Computed values

When neutral F<sub>i</sub> in ordered InP<sub>0.25</sub>As<sub>0.75</sub> [Pmm2] (vs. pure elements, 32 atoms/cell) is calculated with PET-MAD-S 1.6 (machine-learned potential), the E<sub>f</sub> is -2.50 eV.
We ran PET-MAD-S 1.6 (machine-learned potential) on neutral V<sub>W</sub> in C2 Ta1 W1 [P-6m2] (vs. pure elements, 32 atoms/cell) and found that its E<sub>f</sub> is 2.50 eV.
When neutral V<sub>O</sub> (4-fold site) in γ-HMnO<sub>2</sub> [P2<sub>1</sub>/c] (vs. pure elements, 32 atoms/cell) is calculated with r2SCAN+rVV10 (remark: doubtful: it includes the strain energy of another functional's geometry), the E<sub>f</sub> is 4.01 eV.
We ran DFT (r2SCAN) on a neutral Ru vacancy in TaRu3 [Pm-3m] (32-atom cell, Ta-rich) and found that its E<sub>f</sub> is 2.19 eV.
We ran MACE-MPA-0 (machine-learned potential) on neutral In<sub>Al</sub> in Al1 In1 O3 [P6<sub>3</sub>/mmc] (vs. pure elements, 30 atoms/cell) and found that its E<sub>f</sub> is 3.89 eV.
We ran SevenNet-0+D3(BJ) (machine-learned potential) on neutral Li<sub>i</sub> in Mg2 O7 Zn5 [R3m] (vs. pure elements, 42 atoms/cell) and found that its E<sub>f</sub> is -0.55 eV.
We ran DFT-PBEsol on neutral Cu<sub>i</sub> in Bi1 Ge2 Sb3 Te8 [P1] (vs. pure elements, 28 atoms/cell) and found that its E<sub>f</sub> is 0.47 eV.
When neutral V<sub>In</sub> in ordered In<sub>0.5</sub>Al<sub>0.5</sub>N [P3m1] (vs. pure elements, 36 atoms/cell) is calculated with DFT-PBEsol, the E<sub>f</sub> is 6.10 eV.
When neutral As<sub>i</sub> in As1 Cu1 Mg1 [P4/nmm] (vs. pure elements, 24 atoms/cell) is calculated with DFT-PBE, the E<sub>f</sub> is 3.01 eV.
When neutral V<sub>W</sub> in Nb1 S3 Te1 W1 [P3m1] (vs. pure elements, 24 atoms/cell) is calculated with PET-MAD-S 1.6 (machine-learned potential) (remark: doubtful: it includes the strain energy of another functional's geometry), the E<sub>f</sub> is 5.35 eV.
When neutral V<sub>Ta</sub> in Li2 Nb1 O6 Ta1 [R3] (vs. pure elements, 40 atoms/cell) is calculated with DFT-PBE (remark: doubtful: it includes the strain energy of another functional's geometry), the E<sub>f</sub> is 17.44 eV.
We ran PET-OMAD-S (machine-learned potential) on neutral V<sub>S</sub> in As2 Hf3 S3 [P-62m] (vs. pure elements, 24 atoms/cell) and found that its E<sub>f</sub> is 2.34 eV.
When a neutral As vacancy (next to 1 Al and 3 In) in InGa2Al2As5 [Cm] (30-atom cell, from the pure elements) is calculated with rev-vdW-DF2 (remark: doubtful: it includes the strain energy of another functional's geometry), the E<sub>f</sub> is 1.33 eV.
We ran rev-vdW-DF2 on neutral W<sub>i</sub> in Mo1 Nb2 Se8 W1 [Pmm2] (vs. pure elements, 24 atoms/cell) and found that its E<sub>f</sub> is 1.97 eV.
We ran rev-vdW-DF2 on neutral V<sub>S</sub> (site 3 of 3) in ordered MoS<sub>1.5</sub>Se<sub>0.5</sub> [P-3m1] (vs. pure elements, 36 atoms/cell) (remark: doubtful: it includes the strain energy of another functional's geometry) and found that its E<sub>f</sub> is 3.36 eV.
When neutral V<sub>C</sub> in C1 Ge1 Si2 [P-4m2] (vs. pure elements, 32 atoms/cell) is calculated with PET-MAD-S 1.6 (machine-learned potential), the E<sub>f</sub> is 1.17 eV.
We ran PET-OMAD-S (machine-learned potential) on neutral V<sub>Ge</sub> (next to 2 Pd, 4 Pt and 2 Si) in Ge1 Pd1 Pt1 Si1 [Pm] (vs. pure elements, 32 atoms/cell) and found that its E<sub>f</sub> is 1.25 eV.
We ran PET-OMAD-S (machine-learned potential) on neutral V<sub>Te</sub> (site 2 of 4) in ordered W<sub>0.5</sub>Mo<sub>0.5</sub>Te<sub>2</sub> [P2<sub>1</sub>/m] (vs. pure elements, 24 atoms/cell) (remark: doubtful: it includes the strain energy of another functional's geometry) and found that its E<sub>f</sub> is 2.10 eV.
We ran SevenNet-l3i5 (machine-learned potential) on neutral V<sub>Cu</sub> (site 1 of 2) in Cu2 Pb1 S4 Zn1 [I-4] (vs. pure elements, 32 atoms/cell) and found that its E<sub>f</sub> is 1.31 eV.
When neutral V<sub>Si</sub> (site 2 of 2) in ordered Si<sub>0.75</sub>Ge<sub>0.25</sub>O<sub>2</sub> [C2] (vs. pure elements, 48 atoms/cell) is calculated with PBE+D3(BJ) (remark: doubtful: it includes the strain energy of another functional's geometry), the E<sub>f</sub> is 15.30 eV.
When neutral Zr<sub>Ta</sub> (site 3 of 3) in C7 Ta5 Zr2 [C2/m] (vs. pure elements, 28 atoms/cell) is calculated with PET-OMat-S (machine-learned potential), the E<sub>f</sub> is -0.61 eV.
We ran DFT-PBEsol on a neutral V-on-Nb antisite in VTaNbC3 [P3m1] (24-atom cell, from the pure elements) and found that its E<sub>f</sub> is 0.40 eV.
When neutral V<sub>Ta</sub> (site 2 of 2) in Ca1 O8 Ta2 Zr1 [C2] (vs. pure elements, 24 atoms/cell) is calculated with DFT (r2SCAN) (remark: doubtful: it includes the strain energy of another functional's geometry), the E<sub>f</sub> is 17.15 eV.
When neutral V<sub>Mg</sub> in Mg1 O3 Si1 [C2/m] (vs. pure elements, 30 atoms/cell) is calculated with SevenNet-0 (machine-learned potential), the E<sub>f</sub> is 7.33 eV.